Calculated properties

| compound | space group | system | functional | result |
|---|---|---|---|---|
| Be₂B₂O₅ | Imm2 | - | HSEsol | theoretical band gap 7.52 eV |
| ordered In₀.₅Al₀.₅P | Pmn2₁ | - | r2SCAN+rVV10 | shear modulus 42 GPa; Young's modulus 107 GPa |
| Hf₃N₄H | P4mm | - | r2SCAN meta-GGA | least plasma energy over polarisations 5.07 eV; ratio of the second-greatest to the greatest of the three principal plasma energies 1; share of sunlight that a flat surface absorbs 50 %; transmittance of daylight through a film 10 nm thick 86 %; plasmonic quality −ε1/ε2 at 633 nm 0.00; reflectance at 633 nm 8 % |
| ZnPd₃O₇ (zinc palladium oxide) | R3̄ | - | HSE06 hybrid DFT | theoretical band gap 2.71 eV |
| CsHf₂V₃O₁₂ (cesium hafnium vanadium oxide) | R3̄c | temperature: 300 | r2SCAN+U | lattice thermal conductivity in its best direction at 300 K by the Boltzmann equation in r2SCAN+U 1.02 W/(m K); mean lattice thermal conductivity with one isotope of each element at 300 K by the Boltzmann equation in r2SCAN+U 0.98 W/(m K); share of the heat-carrying phonons' scattering that is by four-phonon collisions at 300 K by the Boltzmann equation in r2SCAN+U 35.7 %; free path beyond which half of the heat is carried at 300 K by the Boltzmann equation in r2SCAN+U 2.0 nm; lattice thermal conductivity along a at 300 K by the Boltzmann equation in r2SCAN+U 0.96 W/(m K); lattice thermal conductivity along b at 300 K by the Boltzmann equation in r2SCAN+U 0.96 W/(m K) |
| MgHfF₆ (magnesium hafnium fluoride) | Fm3̄m | - | r2SCAN meta-GGA | formation energy -4.00 eV per atom |
| InAlMoO6 | Pbcn | - | r2SCANh | theoretical least direct gap 2.97 eV; density 5.80 g/cm³; energy above competing phases 63 meV/atom |
| Zn₂InPN₄ | Pmn2₁ | - | HSE06 hybrid DFT | theoretical band gap 2.85 eV |
| Ti₂Zn₃Al₃ intermetallic | Pmmm | spin-orbit: if heavy | phonons alone in r2SCAN, at 300 K | phonon-limited resistivity at 300 K in r2SCAN, with any correction for spin-orbit coupling 9.44 μΩ cm; mean free path of electrons at 300 K in r2SCAN, with any correction for spin-orbit coupling 16.4 nm |
| Hg3BeS4 | I-42m | - | r2SCAN meta-GGA | electronic permittivity 7.92; lowest optical vibration at Γ 28 cm⁻¹; highest vibration at Γ, with the longitudinal shift 510 cm⁻¹; mean frequency of the polar vibrations 65 cm⁻¹ |
| YSbO₄ | P1̄ | - | r2SCAN meta-GGA | formation energy -2.63 eV per atom |
| barium triselenide | P4̄2₁m | temperature: 600, bands: hse06, carriers: electrons, doping: 19 | strained cells' levels (r2SCAN, without spin-orbit coupling) | electrons' deformation potential 0.5 eV |